First-principles data

PbSnSSe in R3m, No. 160, Va_Se (q = 0), 28-atom cell, from the pure elements / LDA (remark: doubtful: it includes the strain energy of another functional's geometry) / defect formation energy: 2.32 eV
Zn4S3Se in P3m1, No. 156, Va_S (q = 0) (site 2 of 3), 32-atom cell, from the pure elements / PBEsol / defect formation energy: 3.81 eV
W4Ge3Si5 in Amm2, No. 38, Va_W (q = 0) (next to 1 Ge and 9 Si), 24-atom cell, from the pure elements / r2SCAN / defect formation energy: 3.42 eV
CoNiSi4 in Pmmn, No. 59, Co_Ni (q = 0), 24-atom cell, from the pure elements / rSCAN (remark: doubtful: it includes the strain energy of another functional's geometry) / defect formation energy: -0.12 eV
In4N2PAs in I-42m, No. 121, P_As (q = 0), 32-atom cell, from the pure elements / MACE-MPA-0+D3(BJ) (machine-learned potential) / defect formation energy: -0.11 eV
TiMoN2 in P63/mmc, No. 194, Va_Mo (q = 0), 32-atom cell, from the pure elements / PBEsol / defect formation energy: 3.20 eV
Hf2SSe2Te in P3m1, No. 156, Se_S (q = 0), 24-atom cell, from the pure elements / PBE+D3(BJ) / defect formation energy: 0.46 eV
In2GaAs2Sb in P3m1, No. 156, Sb_Ga (q = 0) (next to 3 As and 1 Sb), 36-atom cell, from the pure elements / PBEsol / defect formation energy: 1.34 eV